Compound; Symmetry; System; Theory; Remark; Isotropic part of the zinc-67 hyperfine coupling [MHz]; ⁶⁷Zn anisotropic hyperfine constant b (A∥ = a + 2b) [MHz]
wurtzite ZnO; P63mc; interstitial O, charge +1, spin 1/2, about C1 symmetry, nucleus: Zn with 4 O at 1.91 to 2.07 Å, 2.07 Å from the atom with the most spin; DD-PBE0 on HSE06 geometries; the isotropic part lacks core polarization; -8.82; 2.30